monoclinic ordered Mg₀.₈Zn₀.₂O [C2/m] by DFT-r2SCAN → cell volume per atom 9.3 Å3/atom
monoclinic K₁₉BaO(CN₂)₈F₃ [Cm] by r2SCAN+rVV10 → cell volume per atom 17.9 Å3/atom